{"compound": "α-cristobalite SiO2(101) with 4.9 single silanols per nm²", "system": "F atom (in F4P; bonded to P; F-P 1.60 Å; one of 2 alike) of reacted PF5 (split into F4HOP (with OH from the slab, with no bond to the surface) and F (on Si)), coverage 0.61 per nm²", "method": "HSE06 ΔSCF on r2SCAN+rVV10 geometries", "remark": "not checked against measurements; other products may be lower", "ΔEB(F 1s) vs. the mean for inequivalent P-bound F in PF₅(g) [eV]": -2.23}
{"compound": "interstitial O in amorphous In-Ga-Zn oxide (In:Ga:Zn = 2:1:2)", "system": "at a site where it rests at charge 0 as a peroxide ion, with O bonded to Zn at 1.99 Å, Zn at 1.99 Å, and O bonded to Zn at 1.96 Å, In at 2.24 Å, Fermi level at the conduction band minimum, against ½O2", "method": "HSE06 (relaxed in HSE06)", "remark": "a learned potential made the glass; not checked against measurements, and a related check on crystals missed; one site in one model; the glass itself moved as HSE06 relaxed it", "ΔEf (charge 0) [eV]": 0.44}